DFT results

Co10Ge3O16 in R-3m / r²SCAN / heat of formation -1.35 eV atom⁻¹
BiAlO₃ in No. 160 / r²SCAN / heat of formation -2.27 eV atom⁻¹
β-Al₂TiO₅ / r2SCAN+rVV10 / heat of formation -3.34 eV atom⁻¹ [experiment: formation enthalpy = -2625.5 kJ/mol, or -3.4014 eV/atom (298 K)]
CdSnSbP in No. 9 / HSE06 / heat of formation -0.11 eV atom⁻¹
VTe₃ in No. 63 / r2SCAN+rVV10 / heat of formation -0.25 eV atom⁻¹
weberite-type Ag₂NiAlF₇ / r2SCAN+U / heat of formation -2.49 eV atom⁻¹
PrIn₇Se₂₀ in No. 8 / r2SCAN+rVV10 / heat of formation -0.53 eV atom⁻¹
Lu₈NiGe₃O₂₀ in No. 1 / r²SCAN / heat of formation -2.99 eV atom⁻¹
CaSiTeO₆ in No. 149 / HSE06 / heat of formation -2.17 eV atom⁻¹
Mg₂Cu₃Zn in No. 166 / r2SCAN+rVV10 / heat of formation -0.16 eV atom⁻¹
GdCoSi₂ in No. 38 / r²SCAN / heat of formation -0.56 eV atom⁻¹
Sc3Sb2Se in Immm / r²SCAN / heat of formation -1.35 eV atom⁻¹
Sc5Si2Te in I4/mcm / r2SCAN+rVV10 / heat of formation -0.86 eV atom⁻¹
Zr₂VAl₃ in No. 194 / r²SCAN / heat of formation -0.51 eV atom⁻¹
CaNi₂Hg in No. 51 / r²SCAN / heat of formation -0.25 eV atom⁻¹
Sr₃MoO₆ in No. 148 / r2SCAN+U / heat of formation -2.82 eV atom⁻¹
NaTaSb2 in R-3m / r2SCAN+rVV10 / heat of formation -0.17 eV atom⁻¹
YPt8 in I4/mmm / r²SCAN / heat of formation -0.44 eV atom⁻¹
Hf₇SnO₁₆ in No. 1 / r²SCAN / heat of formation -3.54 eV atom⁻¹
ErCd₃ in No. 63 / r²SCAN / heat of formation -0.31 eV atom⁻¹
GaTi₇N₈ in No. 225 / r²SCAN / heat of formation -1.65 eV atom⁻¹
SmBi₃O₆ in No. 206 / r²SCAN / heat of formation -1.82 eV atom⁻¹
ScAsTe in No. 129 / r²SCAN / heat of formation -1.08 eV atom⁻¹
InGa3Se4 in P63mc / r²SCAN / heat of formation -0.67 eV atom⁻¹